{"compound": "beta-Si3N4", "system": "Hf–Si complex (Hf_Si–Si_N), charge +3, on the N site with 3 Si at 1.73 to 1.74 Å, atom: N with 4 Si at 1.85 to 1.87 Å, 4.5 Å from the defect", "method": "PBEsol ΔSCF on r2SCAN geometries", "remark": "such values missed their lab check", "core-level N 1s binding-energy shift (relative to the same site in the perfect crystal) [eV]": 2.81, "core-level N 1s binding-energy shift (relative to the mean over N's sites in the perfect crystal) [eV]": 2.91}
{"compound": "product complex of the gas-phase ligand exchange Hf(N(CH3)2)4 + AlH(CH3)2 → HfH(N(CH3)2)3 + Al(N(CH3)2)(CH3)2", "system": "multiplicity = 1", "method": "ωB97X-D3(BJ)", "Al-N distance (bond that the reaction forms) [Å]": 1.93, "Al-N Mayer bond order (bond that the reaction forms)": 0.64}
{"compound": "baddeleyite (ZrO2)", "system": "Ca–N complex (Ca_Zr–N_O), charge +2, spin 1/2, on the O site with 3 Zr at a mean 2.09 Å, about C1 symmetry, nucleus: Zr with 7 O at 2.04 to 2.32 Å, 3.12 Å from the atom with the most spin", "method": "HSE06 hybrid DFT", "remark": "the isotropic part is numerically unsure by about 3 MHz; the isotropic part lacks core polarization", "principal ⁹¹Zr hyperfine value (smallest in size) [MHz]": -12.2, "principal ⁹¹Zr hyperfine value (middle in size) [MHz]": -12.4, "principal ⁹¹Zr hyperfine value (largest in size) [MHz]": -18.9}
{"compound": "thermal atomic layer deposition of iridium from Ir(cod)Cp and O2 on the Ir(211) surface", "system": "doses: 10 Pa for 2 s then 100 Pa for 10 s, with 5 s purges, cod: 1,5-cyclooctadiene", "method": "a mean-field microkinetic model on rev-vdW-DF2 (worse than guessing on published processes)", "remark": "this model missed its lab check; every site acts as a step edge in the model; the precursor already loosens a ligand as it lands; the model has no sink for the precursor's carbon, so any that stays limits growth; crowding rests on a rough rule; self-limited growth", "net Ir growth per cycle (300 °C) [atoms/nm²]": 1.6}
{"compound": "cyclo[CH2CH2CH2CH2CH2CH2CH2CH2] adsorbed on Pt(111)", "method": "rev-vdW-DF2", "remark": "this method missed its lab check on binding energies", "harmonic free energy of adsorption at 10 Pa (200 °C) [eV]": 0.35, "harmonic free energy of adsorption at 10 Pa (300 °C) [eV]": 0.60, "harmonic free energy of adsorption at 10 Pa (400 °C) [eV]": 0.85}
{"compound": "shorted capacitor of wurtzite Al0.67Sc0.33N (0001) between a platinum (111) bottom electrode and a gold (111) top electrode", "system": "8 cation planes thick, ordered alloy with zigzag chains of the rarer cation, fcc Pt and fcc Au strained to fit the film, abrupt single-domain model, polarized toward the top interface", "method": "PBEsol on r2SCAN+rVV10 geometries", "remark": "not checked against measurements", "out-of-plane electric field in the film (negative if it opposes the polarization) [MV/cm]": -1.5}
{"compound": "uncoated rutile-phase SnO2(110)", "system": "ordered monolayer of the phosphonic acid C12H24F3O3P (R-PO(OH)2 → RPO3H* + H*, R = 12,12,12-trifluorododecyl, H* on a surface anion), coverage 4.66 molecules nm⁻², 2 per surface cell", "method": "BEEF-vdW on rev-vdW-DF2 geometries", "remark": "this kind of calculation missed its lab check; sensitive to the slab's thickness; such changes were mostly too negative; not every molecule is bonded to the surface", "change in work function on coating (the step in the vacuum level, with no band bending) [eV]": -0.16}
{"compound": "a-Al2O3-coated a-In3GaZn2O8", "system": "Al atom (bonded to 5 O at 1.85 to 1.91 Å; 2.4 Å from the defect's centre; 0.7 Å into the amorphous Al2O3 from the interface) at an O vacancy (charge +2; 0.4 Å into the amorphous Al2O3 from the interface) in a stack", "method": "HSE06 hybrid DFT", "remark": "one small model of the interface; includes a wider rearrangement of the stack", "intrinsic-atomic-orbital (IAO) charge of Al (ground state) [e]": 1.27}
{"compound": "single Sb atom adsorbed at the B step edge (triangular microfacet) of Pd(111)", "method": "transition-state theory on r2SCAN+rVV10 with PBEsol's prefactor", "remark": "this method missed its lab check on barriers; the slab's magnetism may be an artefact; only a scale, as the barrier is under 3 kT", "rate per path of hopping on the terrace (250 °C) [s⁻¹]": 1.2e+11, "rate per path of hopping on the terrace (400 °C) [s⁻¹]": 2.3e+11}
{"compound": "hexagonal La2O3", "space_group": "P-3m1", "system": "F–Zr complex (F_O–Zr_La), charge +1, spin 1/2, on the O site with 6 La at a mean 2.73 Å, about C1 symmetry, nucleus: O with 1 Zr at 2.16 Å and 3 La at 2.49 to 2.64 Å, 2.16 Å from the atom with the most spin", "method": "HSE06 hybrid DFT", "net p spin on the atom (in its PAW sphere) [electrons]": 0.005}
{"compound": "clean InAs(001)-β2(2×4)", "system": "reaction GaCl3(g) → GaCl2* + Cl* (dissociative adsorption; GaCl2 goes to the As atom and Cl to the In atom) at a threefold atom at the trench's edge and the dimer atom that it bears (bare In and bare As), 2.96 nm² cell", "method": "rev-vdW-DF2//r2SCAN+rVV10", "remark": "r2SCAN+rVV10 missed its lab check on barriers; a lower path may exist", "activation barrier (from the adsorbed state) [eV]": 0.61, "transition-state energy (relative to the separated reactants) [eV]": -0.88, "reverse barrier [eV]": 0.04}
{"compound": "one sulfur atom on free-standing single-layer hexagonal BN containing a single boron vacancy", "method": "rev-vdW-DF2 on r2SCAN+rVV10 geometries", "remark": "r2SCAN+rVV10 missed the one such barrier measured; partly strain, at r2SCAN+rVV10's lattice constant", "energy relative to the free atom (at the transition state for passing through) [eV]": -4.16, "energy relative to an adatom on the pristine sheet (at the transition state for passing through) [eV]": -3.18}
{"compound": "rhombohedral GeTe", "space_group": "R3m", "system": "polar rhombohedral, pulled along [2-1-13], all other stress components relaxed to zero", "method": "RPBE", "remark": "not checked against measurements; the functionals may not fail in the same way", "engineering tensile strain at the peak stress [%]": 8.7}
{"compound": "gas-phase Ir(hfac)(CO)2 + NH3 oxidative addition yielding IrH(hfac)(NH2)(CO)2", "system": "hfac: hexafluoroacetylacetonate", "method": "r2SCAN-D4//ωB97X-D3(BJ)", "remark": "the same calculation in ωB97M-V missed its lab check on activation energies", "activation enthalpy at 298 K (from separated reactants, singlet path) [kJ/mol]": 120.3}
{"compound": "Sc single atom + V_Se(top) + V_Se(bottom), nearest pair, in free-standing 1T-HfSe2 monolayer", "system": "as adsorbed, periodic sheet model with 46 atoms", "method": "HSE06+rVV10 on r2SCAN+rVV10 geometries", "remark": "the spin state depends on the k-mesh", "highest filled level relative to the vacuum (on the atom's side) [eV]": -4.49, "lowest empty level relative to the vacuum (on the atom's side) [eV]": -4.23}
{"compound": "fluorinated monoclinic HfO2(001), with 7.6 bridging F per nm²", "system": "Ge atom (bonded to 4 H) of intact adsorbed GeH4, coverage 0.95 per nm²", "method": "r2SCAN+rVV10", "remark": "one of several forms of this termination; the surface is metastable, as it has a lower form", "shortest bond length Ge-H [Å]": 1.51, "longest bond length Ge-H [Å]": 1.54, "height above the adsorbate-free surface's top heavy atom [Å]": 2.1}